## Ba$_2$Pd$_5$B$_4$ in C2/m, Cl substituting for B (Cl$_{\mathrm{B}}$) (9-fold site), 1 out of 12
r2SCAN+SOC results
density of states within about 0.4 eV of the Fermi energy: 0.263 states/eV per atom

## GdFeO3-type YTiO$_3$, Sc substituting for Y (Sc$_{\mathrm{Y}}$), 1 out of 8
r2SCAN+rVV10 results
energy of substitution: 0.67 eV

## HgIn$_2$PbICl$_3$ in Cm
GGA-PBEsol results
E$_f$: -0.76 eV/atom

## TaFe$_4$Al$_3$ in P4/mmm, (110) face, 6.2 Å thick layer
HSE results
density of states within about 0.2 eV of the Fermi energy: 0.230 states/eV per atom
spin polarization near the Fermi level: 27.33 %
largest atomic spin magnetic moment: 2.936 Bohr magnetons